Computed values

| compound | symmetry | functional | heat of formation [eV atom⁻¹] |
|---|---|---|---|
| Cs3Sr2Ta3O10 | I4/m, tetragonal | r2SCAN+rVV10 | -2.92 |
| BeSe | P2/m, monoclinic | r2SCANh | -0.44 |
| PbSm2ZrO7 | P-4m2 | r2SCAN meta-GGA | -3.04 |
| Cs2InGaF6 | R3, rhombohedral | r2SCAN meta-GGA | -2.77 |